DFT results

ωB97M-V/SMD//B3LYP-D4 run on intermediate in the aqueous cleavage of the Si-H bond of Si(OSiH3)(SiH3)2-H (a cluster model of silicon's native oxide) by water, 3 further explicit waters, in pure water, associative path; at this point: adduct finished: Si-H Wiberg bond order (bond to the leaving group) = 0.90, intrinsic atomic orbital charge on the central Si = 0.71 e, intrinsic atomic orbital charge on the leaving H = -0.17 e
ωB97M-V/SMD//B3LYP-D4 run on second transition state in the aqueous cleavage of the Si-H bond of SiH(SiH3)2-H (a cluster model of silicon) by HF2⁻, 4 further explicit waters, etchant at 1 mol/L, associative path; at this point: Si-H breaks and H transfer finished: Si-H Wiberg bond order (bond to the leaving group) = 0.30, intrinsic atomic orbital charge on the central Si = 0.59 e, intrinsic atomic orbital charge on the leaving H = -0.27 e
ωB97M-V/SMD//B3LYP-D4 run on first transition state in the aqueous oxidation of the Si-H bond of Si(OH)F2-H by HO2⁻, 3 further explicit waters, etchant at 1 mol/L, multistep oxidation; at this point: Si-O forms (remark: the vibrations don't confirm a saddle) finished: Si-H Wiberg bond order (bond to the leaving group) = 0.84, intrinsic atomic orbital charge on the central Si = 1.80 e, intrinsic atomic orbital charge on the leaving H = -0.22 e, Si-O Wiberg bond order (forming bond) = 0.03
ωB97M-V/SMD//B3LYP-D4 run on the second transition state in the aqueous cleavage of the Si-H bond of Si(NH2)3-H (a cluster model of hydrogen-rich nitride or polysilazane) by water, 3 further explicit waters, in pure water, associative path; at this point: Si-O forms and 2 H transfers finished: Si-H Wiberg bond order (bond to the leaving group) = 0.80, intrinsic atomic orbital charge on the central Si = 1.51 e, intrinsic atomic orbital charge on the leaving H = -0.26 e, Si-O Wiberg bond order (forming bond) = 0.21
ωB97M-V/SMD//B3LYP-D4 run on intermediate in the aqueous oxidation of the Si-H bond of Si-H at a corner of a ten-atom cage cut from silicon and capped with H, as on a (111) face (a cluster model of silicon) by H2O2, 3 further explicit waters, etchant at 1 mol/L, multistep oxidation; at this point: adduct finished: Si-H Wiberg bond order (bond to the leaving group) = 0.89, intrinsic atomic orbital charge on the central Si = 0.31 e, intrinsic atomic orbital charge on the leaving H = -0.14 e, Si-O Wiberg bond order (new bond) = 0.29
ωB97M-V/SMD//B3LYP-D4 run on the intermediate in the aqueous cleavage of the Si-H bond of Si(OSiH3)3-H (a cluster model of silicon's native oxide) by water (helped by HF), 3 further explicit waters, etchant at 1 mol/L, associative path; at this point: adduct finished: Si-H Wiberg bond order (bond to the leaving group) = 0.80, intrinsic atomic orbital charge on the central Si = 1.61 e, intrinsic atomic orbital charge on the leaving H = -0.24 e
ωB97M-V/SMD//B3LYP-D4 run on first transition state in the aqueous cleavage of the Si-H bond of Si-H at a corner of a ten-atom cage cut from silicon and capped with H, as on a (111) face (a cluster model of silicon) by HF2⁻, 3 further explicit waters, etchant at 1 mol/L, associative path; at this point: Si-F forms and 2 H transfers finished: Si-H Wiberg bond order (bond to the leaving group) = 0.93, intrinsic atomic orbital charge on the central Si = 0.26 e, intrinsic atomic orbital charge on the leaving H = -0.12 e, Si-F Wiberg bond order (forming bond) = 0.16
ωB97M-V/SMD//B3LYP-D4 run on intermediate in the aqueous cleavage of the Si-H bond of SiH3-H by F⁻, 3 further explicit waters, etchant at 1 mol/L, associative path; at this point: adduct finished: Si-H Wiberg bond order (bond to the leaving group) = 0.78, intrinsic atomic orbital charge on the central Si = 0.69 e, intrinsic atomic orbital charge on the leaving H = -0.29 e, Si-F Wiberg bond order (new bond) = 0.28
ωB97M-V/SMD//B3LYP-D4 run on third transition state in the aqueous oxidation of the Si-H bond of Si(SiH3)(OH)2-H (a cluster model of silicon) by peracetic acid, 3 further explicit waters, etchant at 1 mol/L, multistep oxidation; at this point: H-O forms, Si-H breaks, O-O breaks and 3 H transfers finished: Si-H Wiberg bond order (bond to the leaving group) = 0.57, intrinsic atomic orbital charge on the central Si = 1.30 e, intrinsic atomic orbital charge on the leaving H = -0.18 e
ωB97M-V/SMD//B3LYP-D4 run on second transition state in the aqueous cleavage of the Si-H bond of SiH(SiH3)2-H (a cluster model of silicon) by F⁻ with NH4⁺, 3 further explicit waters, etchant at 1 mol/L, its parts already together, associative path; at this point: Si-H breaks and H transfer finished: Si-H Wiberg bond order (bond to the leaving group) = 0.25, intrinsic atomic orbital charge on the central Si = 0.59 e, intrinsic atomic orbital charge on the leaving H = -0.23 e
ωB97M-V/SMD//B3LYP-D4 run on first transition state in the aqueous cleavage of the Si-H bond of Si(GeH3)F2-H (a cluster model of SiGe) by water, 3 further explicit waters, in pure water, associative path; at this point: Si-O forms and 2 H transfers finished: Si-H Wiberg bond order (bond to the leaving group) = 0.85, intrinsic atomic orbital charge on the central Si = 1.37 e, intrinsic atomic orbital charge on the leaving H = -0.23 e, Si-O Wiberg bond order (forming bond) = 0.50
ωB97M-V/SMD//B3LYP-D4 run on intermediate in the aqueous oxidation of the Si-H bond of Si(OSiH3)3-H (a cluster model of silicon's native oxide) by HO2⁻, 3 further explicit waters, etchant at 1 mol/L, multistep oxidation; at this point: adduct finished: Si-H Wiberg bond order (bond to the leaving group) = 0.80, intrinsic atomic orbital charge on the central Si = 1.60 e, intrinsic atomic orbital charge on the leaving H = -0.23 e
ωB97M-V/SMD//B3LYP-D4 run on intermediate in the aqueous oxidation of the Si-H bond of SiF3-H by peracetic acid, 3 further explicit waters, etchant at 1 mol/L, multistep oxidation; at this point: adduct finished: Si-H Wiberg bond order (bond to the leaving group) = 0.80, intrinsic atomic orbital charge on the central Si = 1.78 e, intrinsic atomic orbital charge on the leaving H = -0.24 e, Si-O Wiberg bond order (new bond) = 0.50
ωB97M-V/SMD//B3LYP-D4 run on intermediate in the aqueous oxidation of the Si-H bond of SiF3-H by H2O2, 3 further explicit waters, etchant at 1 mol/L, multistep oxidation; at this point: adduct finished: Si-H Wiberg bond order (bond to the leaving group) = 0.80, intrinsic atomic orbital charge on the central Si = 1.78 e, intrinsic atomic orbital charge on the leaving H = -0.24 e, Si-O Wiberg bond order (new bond) = 0.51
ωB97M-V/SMD//B3LYP-D4 run on first intermediate in the aqueous cleavage of the Si-H bond of SiH(GeH3)2-H (a cluster model of SiGe) by OH⁻, 3 further explicit waters, etchant at 1 mol/L, associative path; at this point: adduct finished: Si-H Wiberg bond order (bond to the leaving group) = 0.90, intrinsic atomic orbital charge on the central Si = 0.65 e, intrinsic atomic orbital charge on the leaving H = -0.17 e, Si-O Wiberg bond order (new bond) = 0.45
ωB97M-V/SMD//B3LYP-D4 run on intermediate in the aqueous oxidation of the Si-H bond of Si(SiH3)(PH2)(OH)-H (a cluster model of silicon with phosphorus) by HO2⁻, 3 further explicit waters, etchant at 1 mol/L, multistep oxidation; at this point: adduct finished: Si-H Wiberg bond order (bond to the leaving group) = 0.85, intrinsic atomic orbital charge on the central Si = 0.99 e, intrinsic atomic orbital charge on the leaving H = -0.21 e
ωB97M-V/SMD//B3LYP-D4 run on intermediate in the aqueous cleavage of the Si-H bond of SiH(SiH3)2-H (a cluster model of silicon) by HF, 3 further explicit waters, etchant at 1 mol/L, associative path; at this point: adduct finished: Si-H Wiberg bond order (bond to the leaving group) = 0.91, intrinsic atomic orbital charge on the central Si = 0.47 e, intrinsic atomic orbital charge on the leaving H = -0.17 e, Si-F Wiberg bond order (new bond) = 0.25
ωB97M-V/SMD//B3LYP-D4 run on intermediate in the aqueous oxidation of the Si-H bond of Si(SiH3)(OH)2-H (a cluster model of silicon) by HO2⁻, 3 further explicit waters, etchant at 1 mol/L, multistep oxidation; at this point: adduct finished: Si-H Wiberg bond order (bond to the leaving group) = 0.73, intrinsic atomic orbital charge on the central Si = 1.27 e, intrinsic atomic orbital charge on the leaving H = -0.31 e
ωB97M-V/SMD//B3LYP-D4 run on the first intermediate in the aqueous cleavage of the Si-H bond of Si(OH)2F-H by OH⁻, 3 further explicit waters, etchant at 1 mol/L, associative path; at this point: adduct finished: Si-H Wiberg bond order (bond to the leaving group) = 0.80, intrinsic atomic orbital charge on the central Si = 1.68 e, intrinsic atomic orbital charge on the leaving H = -0.27 e
ωB97M-V/SMD//B3LYP-D4 run on second transition state in the aqueous oxidation of the Si-H bond of SiF3-H by peracetic acid, 3 further explicit waters, etchant at 1 mol/L, multistep oxidation; at this point: H-O forms, Si-H breaks, O-O breaks and H transfer (remark: probably too high, as this functional overestimates saddles with a long O-O bond) finished: Si-H Wiberg bond order (bond to the leaving group) = 0.51, intrinsic atomic orbital charge on the central Si = 1.89 e, intrinsic atomic orbital charge on the leaving H = -0.15 e
ωB97M-V/SMD//B3LYP-D4 run on the second intermediate in the aqueous cleavage of the Si-H bond of Si(NH2)3-H (a cluster model of hydrogen-rich nitride or polysilazane) by water, 3 further explicit waters, in pure water, associative path; at this point: adduct finished: Si-H Wiberg bond order (bond to the leaving group) = 0.76, intrinsic atomic orbital charge on the central Si = 1.52 e, intrinsic atomic orbital charge on the leaving H = -0.30 e
ωB97M-V/SMD//B3LYP-D4 run on the intermediate in the aqueous oxidation of the Si-H bond of Si(GeH3)2(SiH3)-H (a cluster model of SiGe) by HO2⁻, 3 further explicit waters, etchant at 1 mol/L, multistep oxidation; at this point: adduct finished: Si-H Wiberg bond order (bond to the leaving group) = 0.90, intrinsic atomic orbital charge on the central Si = 0.44 e, intrinsic atomic orbital charge on the leaving H = -0.15 e, Si-O Wiberg bond order (new bond) = 0.38
ωB97M-V/SMD//B3LYP-D4 run on second transition state in the aqueous cleavage of the Si-H bond of SiH2(GeH3)-H (a cluster model of SiGe) by HF2⁻, 3 further explicit waters, etchant at 1 mol/L, associative path; at this point: Si-H breaks and H transfer finished: Si-H Wiberg bond order (bond to the leaving group) = 0.38, intrinsic atomic orbital charge on the central Si = 0.77 e, intrinsic atomic orbital charge on the leaving H = -0.27 e
ωB97M-V/SMD//B3LYP-D4 run on the first transition state in the aqueous cleavage of the Si-H bond of Si(GeH3)2F-H (a cluster model of SiGe) by water, 3 further explicit waters, in pure water, associative path; at this point: Si-O forms and 2 H transfers finished: Si-H Wiberg bond order (bond to the leaving group) = 0.90, intrinsic atomic orbital charge on the central Si = 0.83 e, intrinsic atomic orbital charge on the leaving H = -0.18 e, Si-O Wiberg bond order (forming bond) = 0.50
ωB97M-V/SMD//B3LYP-D4 run on third transition state in the aqueous oxidation of the Si-H bond of Si(OH)3-H by peracetic acid, 3 further explicit waters, etchant at 1 mol/L, multistep oxidation; at this point: H-O forms, Si-H breaks, O-O breaks and 2 H transfers (remark: probably too high, as this functional overestimates saddles with a long O-O bond) finished: Si-H Wiberg bond order (bond to the leaving group) = 0.53, intrinsic atomic orbital charge on the central Si = 1.72 e, intrinsic atomic orbital charge on the leaving H = -0.17 e
ωB97M-V/SMD//B3LYP-D4 run on Si(GeH3)2F-H(aq), dash indicates the target bond, before onset of attack finished: Si-H Wiberg bond order (bond to the leaving group) = 0.92, intrinsic atomic orbital charge on the central Si = 0.81 e, intrinsic atomic orbital charge on the leaving H = -0.15 e, HOMO energy = -9.451 eV, LUMO energy (may be a diffuse state) = 0.925 eV
ωB97M-V/SMD//B3LYP-D4 run on first transition state in the aqueous cleavage of the Si-H bond of Si(OSiH3)(SiH3)(OH)-H (a cluster model of silicon with oxygen) by F⁻, 3 further explicit waters, etchant at 1 mol/L, associative path; at this point: Si-F forms finished: Si-H Wiberg bond order (bond to the leaving group) = 0.86, intrinsic atomic orbital charge on the central Si = 1.24 e, intrinsic atomic orbital charge on the leaving H = -0.21 e, Si-F Wiberg bond order (forming bond) = 0.18
ωB97M-V/SMD//B3LYP-D4 run on first transition state in the aqueous cleavage of the Si-H bond of SiH(GeH3)2-H (a cluster model of SiGe) by OH⁻, 3 further explicit waters, etchant at 1 mol/L, associative path; at this point: Si-O forms finished: Si-H Wiberg bond order (bond to the leaving group) = 0.85, intrinsic atomic orbital charge on the central Si = 0.37 e, intrinsic atomic orbital charge on the leaving H = -0.23 e, Si-O Wiberg bond order (forming bond) = 0.16
ωB97M-V/SMD//B3LYP-D4 run on first transition state in the aqueous oxidation of the Si-H bond of Si(SiH3)(CH3)(OH)-H (a cluster model of silicon with carbon) by peracetic acid, 3 further explicit waters, etchant at 1 mol/L, multistep oxidation; at this point: Si-O forms finished: Si-H Wiberg bond order (bond to the leaving group) = 0.85, intrinsic atomic orbital charge on the central Si = 1.06 e, intrinsic atomic orbital charge on the leaving H = -0.23 e, Si-O Wiberg bond order (forming bond) = 0.14
ωB97M-V/SMD//B3LYP-D4 run on first transition state in the aqueous cleavage of the Si-H bond of SiH(SiH3)2-H (a cluster model of silicon) by water, 4 further explicit waters, in pure water, associative path; at this point: Si-O forms and 2 H transfers finished: Si-H Wiberg bond order (bond to the leaving group) = 0.91, intrinsic atomic orbital charge on the central Si = 0.37 e, intrinsic atomic orbital charge on the leaving H = -0.16 e, Si-O Wiberg bond order (forming bond) = 0.30
ωB97M-V/SMD//B3LYP-D4 run on intermediate in the aqueous oxidation of the Si-H bond of SiF3-H by HO2⁻, 3 further explicit waters, etchant at 1 mol/L, multistep oxidation; at this point: adduct finished: Si-H Wiberg bond order (bond to the leaving group) = 0.80, intrinsic atomic orbital charge on the central Si = 1.77 e, intrinsic atomic orbital charge on the leaving H = -0.25 e, Si-O Wiberg bond order (new bond) = 0.55
ωB97M-V/SMD//B3LYP-D4 run on third transition state in the aqueous cleavage of the Si-H bond of Si-H on the dimer of a nine-atom cage cut from Si(100) and capped with H (a cluster model of silicon) by F⁻, 3 further explicit waters, etchant at 1 mol/L, associative path; at this point: Si-H breaks and H transfer finished: Si-H Wiberg bond order (bond to the leaving group) = 0.18, intrinsic atomic orbital charge on the central Si = 0.58 e, intrinsic atomic orbital charge on the leaving H = -0.31 e